r2SCAN+rVV10 run on hydroxylated monoclinic ZrO2(-111), with 4.5 bridging OH per nm², after adsorbing 3.0 HCl per nm², 1.33 nm² cell (remark: a rebuilt layer, which a real surface needn't reach) finished: mean net atomic charge (Bader) before modification, surface O that gains 1 added H neighbours = -1.27 e, mean net atomic charge (Bader) after modification, surface O with 1 added H neighbours = -1.26 e, mean O–Zr back-bond length before modification, for back bonds that stay intact, surface O bonded to 1 of the added H = 2.195 Å, d_bb(O–Zr), mean over intact back bonds, after modification, surface O bonded to 1 added H = 2.298 Å
r2SCAN+rVV10 run on initially clean Ag(100) after adsorption of 12.0 O atoms per nm², 1.33 nm² cell (remark: a rebuilt layer, which a real surface needn't reach) finished: mean net Bader charge before modification, lifted surface Ag atoms bonded to 2 added O atoms = -0.02 e, post-modification mean Bader charge, lifted surface Ag bonded to 2 added O = 0.52 e, average length of the intact Ag–Ag back bonds before surface modification, for a lifted surface Ag that binds 2 added O = 2.874 Å, post-modification mean bond distance of intact back bonds to Ag for lifted surface Ag coordinated by 2 added O = 2.899 Å